Computed values

With DFT-HSE06, we obtain for Rb3Ag2AuCl6 (C2/m) (constrained to the K3Ag2AuCl6 lattice) (remark: without LO-TO splitting) a highest optical phonon frequency at Γ of 353 cm-1.